Computed values

formula, space group, theory, remark, energy of mixing from Ca5Se4Te and Cd5Se4Te in the I4/m structure [meV/atom]
Ca₂Cd₃Se₄Te, "Cm, No. 8", SevenNet-l3i5 (machine-learned potential), doubtful: the cell and its end members may not have kept one structure, 3.735